Simulation summary

ZrSnC2 [P-4m2, tetragonal] by HSE (remark: doubtful: it includes the strain energy of another functional's geometry) => enthalpy of mixing ΔH_mix from the F-43m end members ZrC and SnC 91.85 meV per atom